DFT results

| Formula | Case | Functional | Remark | Theoretical dopant-induced band-gap change ΔE$_g$ between host-derived band edges [eV] |
|---|---|---|---|---|
| heavily Al-doped α-Ga$_2$O$_3$ (R-3c), [Al] = 6.5×10²⁰ cm⁻³ (1.56% of Ga sites) | periodic charge-neutral doping, pristine r2SCAN lattice constants, SOC not included | r2SCAN meta-GGA | the same calculation in HSE06 missed its lab check | 0.015 |
| cubic BN (F-43m) doped with Be on 3.12% of the B sites (2.7×10²¹ cm⁻³) | periodic charge-neutral doping, pristine r2SCAN lattice constants, SOC not included | LAK on r²SCAN geometries | the same calculation in HSE06 missed its lab check | -0.034 |
| CdTe (F-43m) with Br on 6.25% of the Te sites (9.0×10²⁰ cm⁻³) | periodic array of neutral dopants, at the undoped r2SCAN+rVV10 lattice, no spin-orbit coupling | LAK on r²SCAN geometries | the same calculation in HSE06 missed its lab check | -0.097 |
| GaAlAs$_2$ (P-4m2) at a substitutional Si doping level of 1.4×10²¹/cm³ (12.5% of Al positions) | long-range-ordered alloy, regularly spaced neutral dopants, constrained to the pristine r2SCAN cell, no SO coupling | HSE06 on r²SCAN geometries | this method missed its lab check | -0.025 |
| 2H-WSe2 (P63/mmc) with Re on 2% of the W sites (3.2×10²⁰ cm⁻³) | bulk layered crystal, periodic array of neutral dopants, at the undoped r2SCAN+rVV10 lattice, site symmetry mm2, no spin-orbit coupling | TASK on r²SCAN+rVV10 geometries | not checked against measurements; another form is close in energy, and other methods may prefer it; other states lie between the host-like edges | 0.003 |
| cubic SrTiO3 (Pm-3m) with Sb on 12.5% of the Ti sites (2.1×10²¹ cm⁻³) | periodic array of neutral dopants, at the undoped r2SCAN lattice, no spin-orbit coupling | LAK on r²SCAN geometries | the same calculation in HSE06 missed its lab check; forms that distort the whole host were lower | 0.394 |
| GaAs (F-43m) with F on 3.12% of the As sites (6.9×10²⁰ cm⁻³) | periodic array of neutral dopants, at the undoped r2SCAN lattice, site symmetry mm2, no spin-orbit coupling | LAK on r²SCAN geometries | not checked against measurements; other states lie between the host-like edges | 0.141 |
| 2H-WS2 (P63/mmc) with N on 1% of the S sites (3.7×10²⁰ cm⁻³) | bulk layered crystal, periodic array of neutral dopants, at the undoped r2SCAN+rVV10 lattice, no spin-orbit coupling | r²SCAN on r²SCAN+rVV10 geometries | the same calculation in HSE06 missed its lab check | -0.073 |